Calculated properties

crystal & symmetry & case & method & density of states within about 0.4 eV of the Fermi energy [states/eV per atom] \\
\hline
TaScMg$_2$ & Pmm2 & Nb dopant on a Ta site, doped with 25% niobium & SCAN & 0.897 \\
Si$_3$C & P3m1 & neutral vacancy on the Si sublattice (site 1 of 9), 36-site supercell & r2SCAN & 0.140 \\
B$_5$N$_3$As$_2$ & R3m & Sn dopant on an As site (site 2 of 2), doped with 25% tin & LAK & 0.104 \\
hexagonal pentatantalum trisilicide & P6$_3$/mcm & neutral N interstitial, 32-site supercell & PBEsol & 0.484 \\